Computed values

1. Cs2AgNiCl6 [I4/mmm]: r2SCAN+U+rVV10 Ag 4d contribution to N(EF) in states per eV per Ag atom 0.18, Ni 3d contribution to N(EF) in states per eV per Ni atom 0.024, Cl 3p contribution to N(EF) in states per eV per Cl atom 0.070